Simulation summary

PBEsol predicts that W replacing Nb (W_Nb) (next to 2 Au and 12 Nb) in Au2Nb3 in I4/mmm, no. 139 (dopant: W, 3.7%) has a density of states within about 0.4 eV of the Fermi level of 0.631 states/eV per atom.
r²SCAN+SOC gives ScTa5Nb10C8 in Pm (close pair) a density of states within about 0.4 eV of the Fermi level of 0.419 states/eV per atom.
PBEsol gives neutral Se on the Te site (Se_Te) in CuSe4Ta4Te4 in F-43m, no. 216 (simulation box of 52 atoms) a density of states within about 0.4 eV of the Fermi level of 0.653 states/eV per atom.
LAK gives GaInSb2 in P4/mmm, no. 123 a density of states within about 0.4 eV of the Fermi level of 0.533 states/eV per atom.
AM05 gives α-Cr a density of states within about 0.4 eV of the Fermi level of 0.785 states/eV per atom.
HISS gives N11OTa6Y3 in Amm2, no. 38 (near configuration) a density of states within about 0.4 eV of the Fermi level of 0.138 states/eV per atom.
MGGAC predicts that B2FeMo2 in P4/mbm, no. 127 has a density of states within about 0.4 eV of the Fermi level of 0.457 states/eV per atom, a spin polarisation near the Fermi level of 6.38 % and a largest spin moment on one atom of 2.274 μB.
r²SCAN+rVV10 predicts that neutral Sc on the Hf site (Sc_Hf) in HfMgSc2 in R-3m, no. 166 (simulation box of 36 atoms) has a density of states within about 0.4 eV of the Fermi level of 1.119 states/eV per atom.
LDA predicts that Li replacing Mg (Li_Mg) in CuMg4Ni in P4/mcc, no. 124 (dopant: Li, 12.5%) has a density of states within about 0.4 eV of the Fermi level of 0.403 states/eV per atom.
PBEsol predicts that Ca6MoO8 in Fm-3m, no. 225 has a density of states within about 0.4 eV of the Fermi level of 0.256 states/eV per atom, a spin polarisation near the Fermi level of 96.89 % and a largest spin moment on one atom of 1.145 μB.
mBEEF gives Zr6RhSb2 in P31m a density of states within about 0.4 eV of the Fermi level of 0.805 states/eV per atom.
HSE06 predicts that P replacing O (P_O) (site 1 of 3) in gamma-O5Ti3 in C2/c, no. 15 (substitution level 1/20) has a density of states within about 0.4 eV of the Fermi level of 0.152 states/eV per atom.
HSE06 gives the neutral Au self-interstitial (Au_i) in AuGa4Pd3Sr2 in P-4m2, no. 115 (simulation box of 30 atoms) a density of states within about 0.4 eV of the Fermi level of 0.389 states/eV per atom.
r2SCAN predicts that a neutral vacant Nb site (Va_Nb) (14-fold site) in MoNb2TaW2 in Amm2, no. 38 (simulation box of 24 atoms) has a density of states within about 0.4 eV of the Fermi level of 0.744 states/eV per atom.
MS-B86bl gives In3GaBi4 in P-43m a density of states within about 0.4 eV of the Fermi level of 0.451 states/eV per atom.
vdW-DF-cx gives Ag2Au3In in P-6m2, no. 187 a density of states within about 0.4 eV of the Fermi level of 0.295 states/eV per atom.